Q: What does PET-OMat-S (machine-learned potential) give for a Ga-for-Nb substitution in NbSiC2 (P6_3mc) (substituted fraction x = 1/8)?
A: The substitutional energy is 0.32 eV.

Q: What does r²SCAN give for In substituting for Cd (next to 3 S and 1 Te) in Cd2STe (P3m1) (under +3% of biaxial strain in the (0001) plane (on the ordered crystal's own axes), 1 in 18) (remark: doubtful: it includes the strain energy of another functional's geometry)?
A: The substitutional energy is 0.66 eV.